Calculated properties

According to r2SCAN+D3(BJ)-ATM, TaCs₂OBrCl₄ (space group I4mm, #107) (remark: without LO-TO splitting) has a top zone-centre optical mode of 927 cm-1.
According to GFN1-xTB (tight binding), Ga2Al3P4As (space group Imm2) (at 2 GPa) (remark: without LO-TO splitting) has a top zone-centre optical mode of 427 cm-1.
At the DFT (PBEsol) level, ZrSc<sub>2</sub>CaO<sub>6</sub> (space group R3) (pressure: 2.5 GPa) (remark: without LO-TO splitting) shows a top zone-centre optical mode of 664 cm-1.
According to r2SCAN meta-GGA, K<sub>4</sub>H<sub>2</sub>ClBr (space group P2/m) (pressure: 8 GPa) (remark: without LO-TO splitting) has a top zone-centre optical mode of 910 cm-1.
At the MACE-MPA-0 (machine-learned potential) level, AgLa<sub>3</sub>O<sub>6</sub> (space group P2/m) (remark: without LO-TO splitting) shows a top zone-centre optical mode of 568 cm-1.
According to r2SCAN meta-GGA, SnMgBr<sub>6</sub> (space group R-3) (remark: without LO-TO splitting) has a top zone-centre optical mode of 221 cm-1.
According to DFT (PBEsol), Cu<sub>2</sub>NiFe (space group P4mm) (remark: without LO-TO splitting) has a top zone-centre optical mode of 289 cm-1.
At the HSE12s level, Pb<sub>2</sub>Pd (space group I4/mcm) (at the lattice parameters of PdIn<sub>2</sub>) (remark: without LO-TO splitting) shows a top zone-centre optical mode of 183 cm-1.
At the HSE06 hybrid DFT level, gamma-MoC (space group P-6m2) (biaxially strained by +2% in the (10-10) plane) (remark: without LO-TO splitting) shows a top zone-centre optical mode of 600 cm-1.
According to r2SCAN meta-GGA, ZrHfPt (space group P4/nmm) (on the lattice of ZrTiPt) (remark: without LO-TO splitting) has a top zone-centre optical mode of 254 cm-1.
According to MACE-MPA-0+D3(BJ) (machine-learned potential), ordered In<sub>0.25</sub>Ga<sub>0.75</sub>Te<sub>0.75</sub>S<sub>0.25</sub> (space group P3m1) (pressure: 1.5 GPa) (remark: without LO-TO splitting) has a top zone-centre optical mode of 269 cm-1.
According to SOGGA11, InAl7N5AsP2 (space group Pm) (+2% uniaxial strain along [010]) (remark: without LO-TO splitting) has a top zone-centre optical mode of 722 cm-1.